Computed values

formula & system & method & remark & result \\
\hline
the reaction MoO2Br2* → MoO2Br* + Br* on Mo(110) precovered with 14.3 Zn per nm² & 1.12 nm² cell & r2SCAN+rVV10//rev-vdW-DF2 & the same calculation in rev-vdW-DF2 missed its lab check on clean surfaces' barriers; the barrier may be far too high, as the path may not begin at the reactant's lowest pose; DFT didn't follow the whole path & forward activation barrier from the adsorbed reactant 0.48 eV; transition-state energy referenced to the vapour-phase reactant -1.34 eV \\
dissociation of adsorbed CH$_3$N into adsorbed CH$_2$N and adsorbed H on the Si-terminated (021) surface of C49-TiSi$_2$ (indexed with a < c < b) & - & optB88-vdW//rev-vdW-DF2 & the same calculation in rev-vdW-DF2 missed its lab check & forward activation barrier from the adsorbed reactant 0.99 eV \\
elementary step C$_2$H$_5$* → CH$_3$* + CH$_2$* on θ-CuAl$_2$(001) with Al termination & - & optB88-vdW//rev-vdW-DF2 & the same calculation in rev-vdW-DF2 missed its lab check & forward activation barrier from the adsorbed reactant 1.75 eV \\
the reaction cyclo[C(CH3)(SiI)CHCHCHCH]* → (MeCp)* + SiI* on Si-terminated PtSi(011) (axes b < a < c) & - & RPBE//rev-vdW-DF2 & the saddle is mainly another motion than the bond's breaking; further bonds break past the saddle & forward activation barrier from the adsorbed reactant 0.76 eV \\
reaction SiCl2SiCl3* → SiCl3* + SiCl2* on Si-terminated tetragonal MoSi2(112) precovered with 3.2 CH per nm² & slab area 1.24 × 10⁻¹⁴ cm² per cell & RPBE//rev-vdW-DF2 & the barrier may be too high, as the path starts above the reactants' lowest state; the surface itself rearranges & forward activation barrier from the adsorbed reactant 1.29 eV \\
the reaction SiClCH3* → SiCH3* + Cl* on Si-terminated NiSi2(111) & - & rev-vdW-DF2 & this method missed its lab check & forward activation barrier from the adsorbed reactant 0.20 eV \\
the reaction cyclo[C(CH)CCHCHCH]* → CHCCHCHCHC* on Si-terminated IrSi(011) (axes b < a < c) & - & optB88-vdW//rev-vdW-DF2 & the same calculation in rev-vdW-DF2 missed its lab check; a much lower path may exist & forward activation barrier from the adsorbed reactant 1.67 eV \\
the reaction C2* → 2 C* on Ru(10-11) & - & rev-vdW-DF2 & this method missed its lab check & forward activation barrier from the adsorbed reactant 0.57 eV \\
CH$_3$C(CH$_2$)NCHC_ads → CH$_3$C(CH)NCHC_ads + H_ads on silicon-terminated CoSi$_2$(111) & - & rev-vdW-DF2 & this method missed its lab check & forward activation barrier from the adsorbed reactant 0.23 eV \\
the reaction SiH2Cl* → SiH2* + Cl* on Ru/Si-terminated CsCl-type RuSi(110) & - & r2SCAN+rVV10//rev-vdW-DF2 & the same calculation in rev-vdW-DF2 missed its lab check & forward activation barrier from the adsorbed reactant 0.80 eV \\
the reaction CNH2* → CNH* + H* on Ir(111) & - & RPBE//rev-vdW-DF2 & - & forward activation barrier from the adsorbed reactant 1.55 eV \\
CH$_2$OH(a) → HCHO(a) + H(a) on IrAl(110)-Al/Ir & - & optB88-vdW//rev-vdW-DF2 & the same calculation in rev-vdW-DF2 missed its lab check & forward activation barrier from the adsorbed reactant 0.49 eV \\
surface reaction CNH$_2$(ads) → NH$_2$(ads) + C(ads) on Mo/N-terminated β-Mo$_2$N(001) & - & r2SCAN+rVV10//rev-vdW-DF2 & the same calculation in rev-vdW-DF2 missed its lab check & forward activation barrier from the adsorbed reactant 0.59 eV \\
the reaction TiBr* → Ti* + Br* on N/Ti-terminated TiN(100) & - & optB88-vdW//rev-vdW-DF2 & the same calculation in rev-vdW-DF2 missed its lab check; the top lies below the separated reactants or products & forward activation barrier from the adsorbed reactant 0.95 eV \\
the reaction Al(CH3)Cl2* → AlCl2* + CH3* on Al/Rh-terminated RhAl(110) & - & optB88-vdW//rev-vdW-DF2 & the same calculation in rev-vdW-DF2 missed its lab check & forward activation barrier from the adsorbed reactant 0.30 eV; transition-state energy referenced to the vapour-phase reactant -1.50 eV \\
CHCC(a) → CCC(a) + H(a) on NiSi(111)-Ni/Si & - & RPBE//rev-vdW-DF2 & - & forward activation barrier from the adsorbed reactant 1.84 eV \\
CH$_2$C(O)CHC(C)O(ads) → CH$_2$C(O)CHCC(ads) + O(ads) on the Co(0001) surface & - & optB88-vdW//rev-vdW-DF2 & the same calculation in rev-vdW-DF2 missed its lab check & forward activation barrier from the adsorbed reactant 0.98 eV \\
the reaction Sc(CH3NCH2)(N(CH3)2)* → Sc(N(CH3)2)* + CH3NCH2* on Al/Sc-terminated Al3Sc(111) & - & r2SCAN+rVV10//rev-vdW-DF2 & the same calculation in rev-vdW-DF2 missed its lab check & forward activation barrier from the adsorbed reactant 1.10 eV \\
RhCl(CO)$_2$* → Rh(CO)$_2$* + Cl* on Rh(111) precovered with 11.9 H/nm² & slab area 1.01 × 10⁻¹⁴ cm² per cell & optB88-vdW//rev-vdW-DF2 & the same calculation in rev-vdW-DF2 missed its lab check on clean surfaces' barriers & forward activation barrier from the adsorbed reactant 0.32 eV; transition-state energy referenced to the vapour-phase reactant -2.46 eV; difference in gas-referenced transition-state energy between the covered and clean surfaces (covered − clean) 0.84 eV \\
splitting of W(CH$_2$)(CH$_3$)* into co-products W(CH$_3$)* and CH$_2$* on the (110) face of tungsten & - & optB88-vdW//rev-vdW-DF2 & the same calculation in rev-vdW-DF2 missed its lab check & forward activation barrier from the adsorbed reactant 0.51 eV \\
elementary step cyclo[C(CH$_2$CH$_3$)CH$_2$CH$_2$CH$_2$CH$_2$]* → cyclo[C(CH$_2$CH$_3$)CH$_2$CH$_2$CH$_2$CH]* + H* on the Ni(111) surface & - & rev-vdW-DF2 & this method missed its lab check & forward activation barrier from the adsorbed reactant 0.29 eV \\
SiHCl$_2$(a) → SiCl$_2$(a) + H(a) on Ti$_5$Si$_3$(0001)-Si/Ti & - & rev-vdW-DF2 & this method missed its lab check; the program warned about an electronic state & forward activation barrier from the adsorbed reactant 0.27 eV \\
bond scission in adsorbed AlH$_3$(N(CH$_3$)$_3$) yielding the adsorbates AlH$_3$ and N(CH$_3$)$_3$ on the Cu(111) facet & - & r2SCAN+rVV10//rev-vdW-DF2 & the same calculation in rev-vdW-DF2 missed its lab check; it probably has a faster way to split & forward activation barrier from the adsorbed reactant 0.79 eV; transition-state energy referenced to the vapour-phase reactant -1.21 eV \\
reaction Ni(Me-amd)* → Ni* + Me-amd* on Al/Ni-terminated NiAl(110) precovered with 4.3 CN per nm² & 0.94 nm² cell, Me-amd: N,N'-dimethylacetamidinate & r2SCAN+rVV10//rev-vdW-DF2 & the same calculation in rev-vdW-DF2 missed its lab check on clean surfaces' barriers; the surface itself rearranges; the saddle has no imaginary mode on a rigid slab; the layer rearranges into a higher form than its reference, and a lower one may exist; the search may have missed a lower arrangement of the layer & forward activation barrier from the adsorbed reactant 0.21 eV \\